Simulation summary

Calculations on O interstitial in low-density amorphous InGaZnO4 (4.75 g/cm³) (peroxo site, q = 0 geometry: d(O–Ga) = 1.91 Å, d(O–Zn) = 2.03 Å, d(O′–Ga) = 1.89 Å, d(O′–Zn) = 2.20 Å) with HSE06 (remark: a learned potential made the glass; not checked against measurements, and a related check on crystals missed; a single hole may be bound too weakly; one site in one model; a lower form of another sort isn't counted) yield a transition level below conduction band (0/-1) of 0.51 eV, a transition level below conduction band (-1/-2) of 1.47 eV, a transition level above valence band (0/-1) of 2.20 eV and a transition level above valence band (-1/-2) of 1.24 eV.